Compound & Symmetry & Functional & Formation energy [eV per atom] \\
\hline
RbSn4P3O12 & F-43c & PBEsol & -1.91 \\